Calculations on the etch step (*Si)3SiH + HF(g) + NH3(g) → (*Si)3SiF + H2(g) + NH3(g) (HF replacing H, with NH3 as the proton's relay) on (111) surface of silicon with one H atop every top-layer Si atom (1.15 nm² cell) with HSE06-D3(BJ)//r2SCAN+rVV10 (remark: not checked against measurements) yield a co-adsorption energy of both molecules before reaction (negative if bound) of -0.82 eV, a ΔEr from isolated reactants to desorbed products of -0.84 eV, a final-state energy before desorption, relative to the separated reactants of -1.09 eV and a ΔE_des for both gaseous products of 0.25 eV.
With r2SCAN+rVV10, we obtain for the etch step (*O)3SiF + HF(g) + H2O(g) → (*O)2SiF2 + *OH + H2O(g) (HF breaking the Si-O back bond, with H2O as the proton's relay) on non-crystalline SiO2 with free OH at an areal density of 1.4 nm⁻² (at the Si that starts bonded to F at 1.58, O at 1.62, O at 1.64 and O at 1.66 Å, whose 1.66 Å bond breaks, 1.45 nm² cell) (remark: not checked against measurements; a lower adsorbed state, with the proton already passed, may exist; one patch of a glass that a learned potential made; one site of one small amorphous model; the surface is metastable, as it has a lower form) a co-adsorption energy of the two reactant molecules (negative if bound) of -1.21 eV.